Task: estimate the optB86b-vdW on r2SCAN geometries result for diffusion of interstitial Ta in niobium subnitride [P-31m] (remark: not checked against measurements; a lower, disordered structure isn't counted; a lower path may be missing).
Answer: migration barrier (within the (001) plane) 0.74 eV, solution energy at the highest saddle (against bulk Ta) 8.35 eV and migration barrier as a true interstitial, never resting on a host atom's site 0.40 eV